compound, symmetry, functional, result
ScCoNiAl, F-43m, r2SCAN meta-GGA, ⟨q_Bader⟩(Sc) 1.48 e; ⟨q_Bader⟩(Co) -1.25 e; ⟨q_Bader⟩(Ni) -1.47 e; ⟨q_Bader⟩(Al) 1.24 e
Ni2PtGa, P4/mmm, r2SCAN meta-GGA, ⟨q_Bader⟩(Ni) 0.09 e; ⟨q_Bader⟩(Pt) -0.89 e; ⟨q_Bader⟩(Ga) 0.71 e
Y2RhSn4, Amm2, r2SCAN meta-GGA, ⟨q_Bader⟩(Y) 1.63 e; ⟨q_Bader⟩(Rh) -1.23 e; ⟨q_Bader⟩(Sn) -0.51 e
FrHgF4, C2/c, r2SCAN meta-GGA, ⟨q_Bader⟩(Fr) 0.96 e; ⟨q_Bader⟩(Hg) 1.60 e; ⟨q_Bader⟩(F) -0.64 e
K2Ag2ZrSe4, C222, r2SCAN+rVV10, ⟨q_Bader⟩(K) 0.84 e; ⟨q_Bader⟩(Ag) 0.16 e; ⟨q_Bader⟩(Zr) 1.84 e; ⟨q_Bader⟩(Se) -0.96 e
Tl5ICl8, I-4, r2SCAN+rVV10, ⟨q_Bader⟩(Tl) 0.73 e; ⟨q_Bader⟩(I) 1.15 e; ⟨q_Bader⟩(Cl) -0.60 e
IrAsO4, I41md, r2SCAN meta-GGA, ⟨q_Bader⟩(Ir) 1.66 e; ⟨q_Bader⟩(As) 2.66 e; ⟨q_Bader⟩(O) -1.08 e
Sr3Rh4Si4, Immm, r2SCAN meta-GGA, ⟨q_Bader⟩(Sr) 1.37 e; ⟨q_Bader⟩(Rh) -1.13 e; ⟨q_Bader⟩(Si) 0.10 e
RbSrSb, Pnma, r2SCAN+rVV10, ⟨q_Bader⟩(Rb) 0.70 e; ⟨q_Bader⟩(Sr) 1.36 e; ⟨q_Bader⟩(Sb) -2.06 e
Ag2BiAsS4, Imma, r2SCAN meta-GGA, ⟨q_Bader⟩(Ag) 0.50 e; ⟨q_Bader⟩(Bi) 1.34 e; ⟨q_Bader⟩(As) 0.86 e; ⟨q_Bader⟩(S) -0.80 e
Sc5Sn2Sb2, Cmce, r2SCAN meta-GGA, ⟨q_Bader⟩(Sc) 1.47 e; ⟨q_Bader⟩(Sn) -1.85 e; ⟨q_Bader⟩(Sb) -1.82 e
Au3Sn5Sb, P2/m, r2SCAN meta-GGA, ⟨q_Bader⟩(Au) -0.97 e; ⟨q_Bader⟩(Sn) 0.54 e; ⟨q_Bader⟩(Sb) 0.23 e
SrMgAu5, I-4m2, r2SCAN meta-GGA, ⟨q_Bader⟩(Sr) 1.46 e; ⟨q_Bader⟩(Mg) 1.62 e; ⟨q_Bader⟩(Au) -0.62 e
CH3OSCl, P21/c, r2SCAN+rVV10, ⟨q_Bader⟩(C) -0.22 e; ⟨q_Bader⟩(H) 0.11 e; ⟨q_Bader⟩(O) -1.29 e; ⟨q_Bader⟩(S) 1.52 e; ⟨q_Bader⟩(Cl) -0.34 e
Ag2PdGeSe4, I-4, r2SCAN+rVV10, ⟨q_Bader⟩(Ag) 0.34 e; ⟨q_Bader⟩(Pd) 0.16 e; ⟨q_Bader⟩(Ge) 0.94 e; ⟨q_Bader⟩(Se) -0.44 e
Ti3Co4In, P4/mmm, r2SCAN meta-GGA, ⟨q_Bader⟩(Ti) 1.35 e; ⟨q_Bader⟩(Co) -1.01 e; ⟨q_Bader⟩(In) -0.02 e
Li2P2S6, C2/m, r2SCAN meta-GGA, ⟨q_Bader⟩(Li) 0.91 e; ⟨q_Bader⟩(P) 1.64 e; ⟨q_Bader⟩(S) -0.85 e
CrRu5Al4, P4/mmm, r2SCAN meta-GGA, ⟨q_Bader⟩(Cr) 0.88 e; ⟨q_Bader⟩(Ru) -1.83 e; ⟨q_Bader⟩(Al) 2.06 e
KCeHg2Br8, P-1, r2SCAN+rVV10, ⟨q_Bader⟩(K) 0.86 e; ⟨q_Bader⟩(Ce) 1.97 e; ⟨q_Bader⟩(Hg) 0.72 e; ⟨q_Bader⟩(Br) -0.53 e
Sr2Mg12Sn7, P-3, r2SCAN meta-GGA, ⟨q_Bader⟩(Sr) 1.41 e; ⟨q_Bader⟩(Mg) 1.48 e; ⟨q_Bader⟩(Sn) -2.93 e
MgNiW2O8, P1, r2SCAN+U, ⟨q_Bader⟩(Mg) 1.77 e; ⟨q_Bader⟩(Ni) 1.43 e; ⟨q_Bader⟩(W) 3.15 e; ⟨q_Bader⟩(O) -1.19 e
Sc2RuAg2, I4/mmm, r2SCAN meta-GGA, ⟨q_Bader⟩(Sc) 1.53 e; ⟨q_Bader⟩(Ru) -1.79 e; ⟨q_Bader⟩(Ag) -0.64 e
Rb2NiRh3F12, R-3m, r2SCAN+U, ⟨q_Bader⟩(Rb) 0.94 e; ⟨q_Bader⟩(Ni) 1.51 e; ⟨q_Bader⟩(Rh) 1.55 e; ⟨q_Bader⟩(F) -0.67 e
CaCuAs2, Cmcm, r2SCAN meta-GGA, ⟨q_Bader⟩(Ca) 1.45 e; ⟨q_Bader⟩(Cu) 0.06 e; ⟨q_Bader⟩(As) -0.76 e
Li5YS4, Immm, r2SCAN meta-GGA, ⟨q_Bader⟩(Li) 0.89 e; ⟨q_Bader⟩(Y) 2.01 e; ⟨q_Bader⟩(S) -1.61 e
Ti4AuC2Bi, P-6m2, r2SCAN meta-GGA, ⟨q_Bader⟩(Ti) 1.54 e; ⟨q_Bader⟩(Au) -1.15 e; ⟨q_Bader⟩(C) -2.11 e; ⟨q_Bader⟩(Bi) -0.78 e
BaMg2NiGa, P4/mmm, r2SCAN meta-GGA, ⟨q_Bader⟩(Ba) 0.89 e; ⟨q_Bader⟩(Mg) 1.19 e; ⟨q_Bader⟩(Ni) -2.73 e; ⟨q_Bader⟩(Ga) -0.55 e
C14H12ClIN2O3, P-1, r2SCAN+rVV10, ⟨q_Bader⟩(C) 0.33 e; ⟨q_Bader⟩(H) 0.16 e; ⟨q_Bader⟩(O) -1.24 e; ⟨q_Bader⟩(N) -1.34 e; ⟨q_Bader⟩(I) 0.13 e; ⟨q_Bader⟩(Cl) -0.26 e
CaAg2Sn, Pmmn, r2SCAN meta-GGA, ⟨q_Bader⟩(Ca) 1.39 e; ⟨q_Bader⟩(Ag) -0.43 e; ⟨q_Bader⟩(Sn) -0.54 e
Y2GeTe4, C2/m, r2SCAN+rVV10, ⟨q_Bader⟩(Y) 1.84 e; ⟨q_Bader⟩(Ge) 0.53 e; ⟨q_Bader⟩(Te) -1.05 e
ZrPdAs, P-62m, r2SCAN meta-GGA, ⟨q_Bader⟩(Zr) 1.57 e; ⟨q_Bader⟩(Pd) -0.58 e; ⟨q_Bader⟩(As) -0.99 e
La2CuGa10, I4/mmm, r2SCAN meta-GGA, ⟨q_Bader⟩(La) 1.47 e; ⟨q_Bader⟩(Cu) -0.37 e; ⟨q_Bader⟩(Ga) -0.26 e